| Formula | Symmetry | Method | Result |
|---|---|---|---|
| Hf3Ti4As4 | Immm | r2SCAN meta-GGA | EFG V<sub>zz</sub> (Ti) -2.31 ×10²¹ V/m²; quadrupole asymmetry parameter for titanium 0.41; magnitude of C<sub>Q</sub>(Ti) 13.8 MHz; highest zero-field quadrupole resonance frequency of the Ti nuclei 2.91 MHz |
| TiNiIn<sub>5</sub> | P4/mmm | r2SCAN meta-GGA | EFG V<sub>zz</sub> (Ti) 0.71 ×10²¹ V/m²; quadrupole asymmetry parameter for titanium 0.00; magnitude of C<sub>Q</sub>(Ti) 4.23 MHz; highest zero-field quadrupole resonance frequency of the Ti nuclei 0.905 MHz; EFG V<sub>zz</sub> (Ni) -0.27 ×10²¹ V/m²; quadrupole asymmetry parameter for nickel 0.00 |
| Cs<sub>2</sub>TlCrF<sub>6</sub> | Fm-3m | r2SCAN+U | EFG V<sub>zz</sub> (Cs) 0.00 ×10²¹ V/m²; EFG V<sub>zz</sub> (Tl) 0.00 ×10²¹ V/m²; EFG V<sub>zz</sub> (Cr) 0.00 ×10²¹ V/m²; EFG V<sub>zz</sub> (F) 8.02 ×10²¹ V/m²; quadrupole asymmetry parameter for fluorine 0.00 |
| Sc<sub>3</sub>Hf<sub>2</sub>Zr<sub>3</sub> | Immm | r2SCAN meta-GGA | EFG V<sub>zz</sub> (Hf) 4.21 ×10²¹ V/m²; quadrupole asymmetry parameter for hafnium 0.19; magnitude of C<sub>Q</sub>(Hf) 343 MHz; highest zero-field quadrupole resonance frequency of the Hf nuclei 73.2 MHz |
| Mn2Fe | I4/mmm | r2SCAN meta-GGA | EFG V<sub>zz</sub> (Mn) -1.33 ×10²¹ V/m²; quadrupole asymmetry parameter for manganese 0.00; magnitude of C<sub>Q</sub>(Mn) 10.6 MHz; highest zero-field quadrupole resonance frequency of the Mn nuclei 3.19 MHz; EFG V<sub>zz</sub> (Fe) -2.23 ×10²¹ V/m²; quadrupole asymmetry parameter for iron 0.00 |
| C<sub>2</sub>H<sub>10</sub>F<sub>4</sub>MoN<sub>2</sub>O<sub>2</sub> | P-1 | r2SCAN+U+rVV10 | EFG V<sub>zz</sub> (Mo) -10.3 ×10²¹ V/m²; quadrupole asymmetry parameter for molybdenum 0.86; magnitude of C<sub>Q</sub>(Mo) 5.50 MHz; highest zero-field quadrupole resonance frequency of the Mo nuclei 1.49 MHz |
| RbZnSbTe3 | Cmcm | r2SCAN+rVV10 | EFG V<sub>zz</sub> (Rb) 1.20 ×10²¹ V/m²; quadrupole asymmetry parameter for rubidium 0.07; magnitude of C<sub>Q</sub>(Rb) 3.88 MHz; highest zero-field quadrupole resonance frequency of the Rb nuclei 1.94 MHz; EFG V<sub>zz</sub> (Zn) -2.39 ×10²¹ V/m²; quadrupole asymmetry parameter for zinc 0.43 |
| Y<sub>2</sub>NbRu<sub>5</sub>B<sub>2</sub> | P4/mbm | r2SCAN meta-GGA | EFG V<sub>zz</sub> (B) 0.09 ×10²¹ V/m²; quadrupole asymmetry parameter for boron 0.50; magnitude of C<sub>Q</sub>(B) 0.089 MHz; highest zero-field quadrupole resonance frequency of the B nuclei 0.046 MHz |
| RbHg<sub>2</sub>Br<sub>5</sub> | P2<sub>1</sub>/m | r2SCAN+rVV10 | EFG V<sub>zz</sub> (Rb) 2.11 ×10²¹ V/m²; quadrupole asymmetry parameter for rubidium 0.08; magnitude of C<sub>Q</sub>(Rb) 6.81 MHz; highest zero-field quadrupole resonance frequency of the Rb nuclei 3.41 MHz |
| CaPd<sub>5</sub>As<sub>2</sub> | Immm | r2SCAN meta-GGA | EFG V<sub>zz</sub> (Ca) 0.94 ×10²¹ V/m²; quadrupole asymmetry parameter for calcium 0.69; magnitude of C<sub>Q</sub>(Ca) 0.931 MHz; highest zero-field quadrupole resonance frequency of the Ca nuclei 0.189 MHz; EFG V<sub>zz</sub> (As) 8.83 ×10²¹ V/m²; quadrupole asymmetry parameter for arsenic 0.61 |
| YMg<sub>2</sub>Ge | P4/mmm | r2SCAN meta-GGA | EFG V<sub>zz</sub> (Ge) 12.6 ×10²¹ V/m²; quadrupole asymmetry parameter for germanium 0.00; magnitude of C<sub>Q</sub>(Ge) 59.6 MHz; highest zero-field quadrupole resonance frequency of the Ge nuclei 9.93 MHz |
| Rb<sub>3</sub>LaAc<sub>2</sub>Se<sub>6</sub> | C2/m | r2SCAN+rVV10 | EFG V<sub>zz</sub> (La) 4.38 ×10²¹ V/m²; quadrupole asymmetry parameter for lanthanum 0.13; magnitude of C<sub>Q</sub>(La) 21.8 MHz; highest zero-field quadrupole resonance frequency of the La nuclei 4.66 MHz; EFG V<sub>zz</sub> (Ac) 10.7 ×10²¹ V/m²; quadrupole asymmetry parameter for actinium 0.14 |
| YCoRh<sub>2</sub>C | P4/mmm | r2SCAN meta-GGA | EFG V<sub>zz</sub> (Rh) -3.16 ×10²¹ V/m²; quadrupole asymmetry parameter for rhodium 0.75; EFG V<sub>zz</sub> (C) -0.72 ×10²¹ V/m²; quadrupole asymmetry parameter for carbon 0.00 |
| BaZnGeO4 | P63 | r2SCAN meta-GGA | EFG V<sub>zz</sub> (Zn) 3.01 ×10²¹ V/m²; quadrupole asymmetry parameter for zinc 0.40; magnitude of C<sub>Q</sub>(Zn) 8.88 MHz; highest zero-field quadrupole resonance frequency of the Zn nuclei 2.59 MHz; EFG V<sub>zz</sub> (Ge) -1.87 ×10²¹ V/m²; quadrupole asymmetry parameter for germanium 0.43 |
| C<sub>5</sub>H<sub>11</sub>GdO<sub>8</sub> | P2<sub>1</sub>/m | r2SCAN+rVV10 | EFG V<sub>zz</sub> (Gd) 10.4 ×10²¹ V/m²; quadrupole asymmetry parameter for gadolinium 0.32; magnitude of C<sub>Q</sub>(Gd) 320 MHz; highest zero-field quadrupole resonance frequency of the Gd nuclei 163 MHz |
| LaNi<sub>2</sub>Pt<sub>3</sub> | P6/mmm | r2SCAN meta-GGA | EFG V<sub>zz</sub> (La) 8.28 ×10²¹ V/m²; quadrupole asymmetry parameter for lanthanum 0.00; magnitude of C<sub>Q</sub>(La) 41.2 MHz; highest zero-field quadrupole resonance frequency of the La nuclei 8.83 MHz; EFG V<sub>zz</sub> (Ni) 1.56 ×10²¹ V/m²; quadrupole asymmetry parameter for nickel 0.00 |